Simulation summary

Q: What does DFT-r2SCAN give for ordered HgS<sub>0.75</sub>Te<sub>0.125</sub>Se<sub>0.125</sub> (space group Pm)?
A: The atomic volume is 27.7 Å³ per atom.

Task: estimate the PET-OMAD-S (machine-learned potential) result for TaMo (space group C2/m).
Answer: isotropic shear modulus μ (Hill approximation) 75.91 GPa, Young's modulus E in the Hill approximation 204.3 GPa, Poisson's ratio ν<sub>H</sub> in the Hill approximation 0.346, speed of sound (longitudinal, polycrystalline) 4.790 km s⁻¹, aggregate shear-wave velocity V<sub>S</sub> 2.325 km s⁻¹ and θ<sub>D</sub> from elastic constants 306.3 K

Task: estimate the PET-OMat-S+D3(BJ) (machine-learned potential) result for Sr<sub>2</sub>Ni<sub>3</sub>O<sub>8</sub> (space group C2/m).
Answer: atomic volume 12.1 Å³ per atom

Task: estimate the TASK result for chalcopyrite AGS.
Answer: median energy of optical transitions 7.225 eV

Task: estimate the DFT-PBEsol result for ordered Mg<sub>0.5</sub>Zn<sub>0.25</sub>Hg<sub>0.25</sub>S<sub>0.25</sub>Se<sub>0.75</sub> (space group Pm) (at 2 GPa).
Answer: atomic volume 24.1 Å³ per atom

Task: estimate the DFT-PBEsol result for baddeleyite-type titanium(IV) oxide (space group P2<sub>1</sub>/c).
Answer: enthalpy of formation -3.14 eV per atom
As measured, TiO2 (rutile, P42/mnm) has a formation enthalpy of -218 kcal/mol (298 K).

Task: estimate the rVV10 result for C<sub>6</sub>H<sub>8</sub>Al<sub>2</sub>O<sub>4</sub> (space group P-1) (+2% uniaxial strain along [001]).
Answer: maximum first-shell bond length around hydrogen 1.097 Å and average Poisson strain -0.684 %

Task: estimate the PBEsol+DMFT result for Zr<sub>4</sub>NiGaN<sub>2</sub> (space group P-6m2) (-0.75% biaxial strain in the (0001) plane).
Answer: largest lasting magnetic moment of any d shell in the paramagnetic regime 0.081 μ_B, largest unscreened (instantaneous) d-shell local moment 1.032 μ_B and quasiparticle mass enhancement 1.058